Computed values

With r2SCAN+rVV10, we obtain for a hexagonal HfCr₂(101̄0) slab (P6₃/mmc, No. 194) (d_slab = 13.0 Å) a computed band gap E_g of 0.0 eV.
Calculations on monoclinic Ga₂Al₂AsP₃ (Pm, No. 6) with PBE0@PBE yield a computed band gap E_g of 2.8 eV.
With SCAN, we obtain for BaAlSi (P-6m2) a computed band gap E_g of 0.0 eV.
Calculations on γ-InSe (R3m) with PBE+D3 yield a computed band gap E_g of 0.3 eV. Experimentally, it has a band gap of 1.32 eV (rhombohedral, indirect).